We ran r²SCAN+rVV10 on rock-salt MgO:(Al,N) with 1 Al_Mg and 1 N_O in 16 formula units (most stable configuration found, cell and ions fully relaxed, I4mm symmetry) (remark: not checked against measurements) and found that its effective coordination number of Al is 5.9, its largest displacement of Al from its ideal site is 0.08 Å, its largest displacement of O from its ideal site is 0.15 Å and its largest displacement of N from its ideal site is 0.11 Å.

We ran r²SCAN+rVV10 on magnesium and hafnium co-doped Al₀.₇₅Sc₀.₂₅N, hexagonal BN-like polymorph with planarity enforced, 4.17% and 4.17% of cation sites respectively (fully relaxed, single Al₃₂Sc₁₂Hf₂Mg₂N₄₈ SQS) and found that its effective coordination number of Al is 4.5, its mean bond length of Al is 1.971 Å, its effective coordination number of Hf is 4.8, its mean bond length of Hf is 2.076 Å, its effective coordination number of Sc is 4.9 and its mean bond length of Sc is 2.110 Å.

When strontium and zirconium co-doped AlN, hexagonal BN-like polymorph with planarity enforced, 8.33% and 8.33% of cation sites respectively (fully relaxed, single Al₄₀Sr₄Zr₄N₄₈ SQS) is calculated with r²SCAN+rVV10, the effective coordination number of Al is 4.2, the mean bond length of Al is 1.952 Å, the effective coordination number of Sr is 4.9, the mean bond length of Sr is 2.350 Å, the effective coordination number of Zr is 4.8 and the mean bond length of Zr is 2.117 Å.

When monoclinic Hf₀.₂₅Zr₀.₇₅O₂, space group P21/c, doped with aluminum (12.5% of cation sites) and containing 3.12% compensating oxygen vacancies (fully relaxed, single Zr₂₁Hf₇Al₄O₆₂ SQS) is calculated with r²SCAN+rVV10, the effective coordination number of Al is 5.4, the mean bond length of Al is 1.927 Å, the effective coordination number of Zr is 6.5, the mean bond length of Zr is 2.128 Å, the effective coordination number of Hf is 6.4 and the mean bond length of Hf is 2.115 Å.

When rock salt AlN with C on 2.08% of the anion sites and O on 2.08% of the anion sites (relaxed lattice, Al₄₈CN₄₆O simulation cell) is calculated with r²SCAN+rVV10, the effective coordination number of Al is 6.0, the mean bond length of Al is 2.019 Å, the effective coordination number of N is 6.0, the mean bond length of N is 2.018 Å, the effective coordination number of C is 6.0 and the mean bond length of C is 1.993 Å.

When tetragonal (P42/nmc) HfO2 with Al on 6.25% of the cation sites and W on 3.12% of the cation sites (stress-free, one quasi-random Hf29Al2WO64 cell) is calculated with r²SCAN+rVV10 (remark: the tetragonal cell is distorted, and is tetragonal only on average), the effective coordination number of Al is 4.0, the mean bond length of Al is 1.795 Å, the effective coordination number of Hf is 6.4, the mean bond length of Hf is 2.121 Å, the effective coordination number of W is 5.5 and the mean bond length of W is 1.926 Å.

We ran r²SCAN+rVV10 on Zn+Sn co-substituted rocksalt AlN (cation-site fractions: 12.5% Zn, 12.5% Sn) (fully relaxed, single Al₃₆Zn₆Sn₆N₄₈ SQS) and found that its effective coordination number of Al is 5.8, its mean bond length of Al is 2.045 Å, its effective coordination number of Sn is 5.9, its mean bond length of Sn is 2.132 Å, its effective coordination number of Zn is 5.8 and its mean bond length of Zn is 2.149 Å.

When tetragonal (P42/nmc) Hf₀.₅Zr₀.₅O₂ co-doped with 6.25 at.% Al and 6.25 at.% P (cation basis) (fully relaxed, single Hf₁₄Zr₁₄Al₂P₂O₆₄ SQS) is calculated with r²SCAN+rVV10 (remark: the tetragonal cell is distorted, and is tetragonal only on average), the effective coordination number of Al is 4.9, the mean bond length of Al is 1.871 Å, the effective coordination number of Hf is 6.3, the mean bond length of Hf is 2.116 Å, the effective coordination number of Zr is 6.6 and the mean bond length of Zr is 2.143 Å.

We ran r²SCAN+rVV10 on zinc and titanium co-doped AlN, hexagonal BN-like polymorph with planarity enforced, 8.33% and 8.33% of cation sites respectively (Al₄₀Zn₄Ti₄N₄₈ SQS supercell, one configuration, coherent with wurtzite (0001) at -3% biaxial strain) and found that its effective coordination number of Al is 3.2, its mean bond length of Al is 1.763 Å, its effective coordination number of Zn is 3.0, its mean bond length of Zn is 1.845 Å, its effective coordination number of Ti is 3.5 and its mean bond length of Ti is 1.831 Å.

We ran r²SCAN+rVV10 on Al₀.₆₇Sc₀.₃₃N in the zinc blende structure with silicon occupying 2.08% of the cation sites and carbon 2.08% of the anion sites (fully relaxed, single Al₃₁Sc₁₆SiCN₄₇ SQS) and found that its effective coordination number of Al is 4.0, its mean bond length of Al is 1.913 Å, its effective coordination number of Sc is 4.0, its mean bond length of Sc is 2.073 Å, its effective coordination number of Si is 4.0 and its mean bond length of Si is 1.811 Å.

When zinc blende Al₀.₆₇Sc₀.₃₃N co-doped with 2.08% Zn and 2.08% Hf on the cation sites (fully relaxed, single Al₃₀Sc₁₆HfZnN₄₈ SQS) is calculated with r²SCAN+rVV10, the effective coordination number of Al is 4.0, the mean bond length of Al is 1.911 Å, the effective coordination number of Sc is 4.0, the mean bond length of Sc is 2.074 Å, the effective coordination number of Zn is 4.0 and the mean bond length of Zn is 2.049 Å.

We ran r²SCAN+rVV10 on (Ti, C)-codoped AlN in the layered hexagonal structure (buckling fixed at zero, 2.08% cation and 2.08% anion substitution, respectively) (fully relaxed, single Al₄₇TiCN₄₇ SQS) and found that its effective coordination number of Al is 4.7, its mean bond length of Al is 1.947 Å, its effective coordination number of Ti is 4.8, its mean bond length of Ti is 1.998 Å, its effective coordination number of N is 4.7 and its mean bond length of N is 1.948 Å.

We ran r²SCAN+rVV10 on layered hexagonal AlN alloyed with Dy (25% of the cation sublattice), flat layers imposed (fully relaxed, single Al₃₆Dy₁₂N₄₈ SQS) and found that its effective coordination number of Al is 4.1, its mean bond length of Al is 1.959 Å, its effective coordination number of Dy is 4.7, its mean bond length of Dy is 2.242 Å, its effective coordination number of N is 3.9 and its mean bond length of N is 1.996 Å.

We ran r²SCAN+rVV10 on rock salt AlN with Li on 2.08% of the cation sites and Ti on 4.17% of the cation sites (stress-free, one quasi-random Al45Ti2LiN48 cell) and found that its effective coordination number of Al is 5.9, its mean bond length of Al is 2.019 Å, its effective coordination number of Li is 6.0, its mean bond length of Li is 2.114 Å, its effective coordination number of Ti is 6.0 and its mean bond length of Ti is 2.038 Å.

We ran r²SCAN+rVV10 on (Ca, O)-codoped Al₀.₇₅Sc₀.₂₅N in the layered hexagonal structure (buckling fixed at zero, 4.17% cation and 4.17% anion substitution, respectively) (fully relaxed, single Al₃₄Sc₁₂Ca₂N₄₆O₂ SQS) and found that its effective coordination number of Al is 4.4, its mean bond length of Al is 1.963 Å, its effective coordination number of Sc is 4.8, its mean bond length of Sc is 2.107 Å, its effective coordination number of Ca is 4.9 and its mean bond length of Ca is 2.216 Å.